NaGeP (R3m, #160) by DD-r2SCANH -> calculated smallest direct gap 2.427 eV